Crystal	Space group	Case	Theory	Remark	Result
CuAgSbO3	Pc	at 2.5 GPa	r²SCAN	doubtful	harmonic mean of the directional hole effective masses 2.576 m0
ZrTiPt10P2	I4/mmm	-	r²SCAN	-	average DOS within approximately ±0.4 eV of the Fermi level 0.463 states/eV per atom